SevenNet-0 (machine-learned potential) run on Zr4C3O [Cmmm], F substituting for O, 1 in 4 finished: substitution energy E_sub = 1.24 eV
r2SCAN+SOC run on Ca6NiSb2 [P-62m], arsenic replacing antimony, 1 out of 12 (remark: doubtful: it includes the strain energy of another functional's geometry) finished: substitution energy E_sub = -0.17 eV